DFT results

According to B3LYP-D4/C-PCM, the intermediate in the aqueous cleavage of the Ge-Si bond of GeH2-Si on an edge of a ten-atom cage cut from silicon and capped with H, as on a (100) face, with Si elsewhere (a cluster model of SiGe) by water (3 further explicit waters, in pure water, direct path with no adduct; at this point: with the bond broken and a new group on the center) has a Ge-Si distance (bond to the leaving group) of 4.267 Å, a Ge-O distance (new bond) of 1.903 Å and an angle between the new bond and the bond to the leaving group of 42 degrees. According to B3LYP-D4/C-PCM, the first transition structure for solution-phase (water) oxidation of the Ge–Si linkage of GeH(SiH3)2–SiH3, a cluster model of SiGe, by ClO⁻ (3 further explicit waters, etchant at 1 mol/L, multistep oxidation; at this point: Si-O forms) has a Ge-Si distance (bond to the leaving group) of 2.393 Å and a magnitude of the imaginary frequency of 61 cm-1.